DFT results

1. ZnN2F2 [P-3m1, no. 164]: r2SCAN+rVV10 effective mass of holes in the a–b plane 4.2 m_e
2. CoKI3 [P6_3/mmc, no. 194]: r2SCAN+U+rVV10 effective mass of holes in the a–b plane 0.93 m_e, mh* (∥ c) 1.6 m_e
3. SbP2O7 [Pna2_1, no. 33]: r²SCAN mh* (∥ c) 7.4 m_e, a-axis hole mass mh,a 13 m_e, b-axis hole effective mass 19 m_e
4. AgLaBaS3 [Pnma, no. 62]: r2SCAN+rVV10 b-axis hole effective mass 1.0 m_e, mh* (∥ c) 1.2 m_e, a-axis hole mass mh,a 2.0 m_e
5. V2CsP5O16 [Pc, no. 7]: r2SCAN+U mh* (∥ c) 5.4 m_e, b-axis hole effective mass 27 m_e
6. CoNiLa2O6 [R-3, no. 148]: r2SCAN+U effective mass of holes in the a–b plane 0.59 m_e, mh* (∥ c) 0.73 m_e
7. MnSr2S2F2 [P-4m2, no. 115]: r²SCAN effective mass of holes in the a–b plane 2.5 m_e
8. GaBiCaB2O7 [Cmm2, no. 35]: r²SCAN mh* (∥ c) 2.4 m_e, b-axis hole effective mass 3.6 m_e, a-axis hole mass mh,a 12 m_e
9. HgBa4I5 [Immm, no. 71]: r2SCAN+rVV10 b-axis hole effective mass 0.32 m_e, a-axis hole mass mh,a 1.1 m_e, mh* (∥ c) 5.3 m_e
10. Pb3O2(SO3) [Cmc21]: r2SCAN+rVV10 mh* (∥ c) 1.6 m_e, a-axis hole mass mh,a 20 m_e, b-axis hole effective mass 20 m_e
11. Sn3GeSe4 [Pmn21]: r2SCAN+rVV10 mh* (∥ c) 0.14 m_e, b-axis hole effective mass 0.18 m_e, a-axis hole mass mh,a 0.23 m_e
12. ZnAg2BaF6 [P2_1/c, no. 14]: r²SCAN b-axis hole effective mass 4.5 m_e, hole effective mass at 19° from the a axis 7.0 m_e, m* of holes at 19° from the normal to (001) 42 m_e
13. C15H15F3N4O2 [P-1]: r2SCAN+rVV10 effective hole mass 17° away from the [011] direction 1.4 m_e, effective hole mass 9° away from the [01−1] direction 3.6 m_e
14. AgBaLiSiS4 [I-4, no. 82]: r²SCAN effective mass of holes in the a–b plane 0.82 m_e, mh* (∥ c) 1.0 m_e
15. Dy3CeK3Se8 [R-3m, no. 166]: r2SCAN+rVV10 effective mass of holes in the a–b plane 0.74 m_e, mh* (∥ c) 8.4 m_e
16. Li2N8H24Te2 [P-1, no. 2]: r2SCAN+rVV10 effective hole mass 2° away from the [10−1] direction 6.1 m_e, effective hole mass 17° away from the [101] direction 21 m_e